Task: estimate the r²SCAN result for an In atom (bonded to 5 O; 3.43 Å from the defect) at interstitial H (charge +1; as a hydroxyl; nearest metals In at 2.5 Å, In at 2.6 Å, In at 2.7 Å, In at 2.9 Å and In at 3.1 Å) in amorphous InGaZnO_x (In/Ga/Zn molar ratio 10/1/1) (remark: such values missed their lab check, which had only other elements; a learned potential made the glass; includes a lasting rearrangement of the glass; the sign means little, as η is near 1).
Answer: ¹¹⁵In NMR quadrupolar coupling parameter C_Q 357 MHz and asymmetry parameter η of the electric field gradient tensor 0.93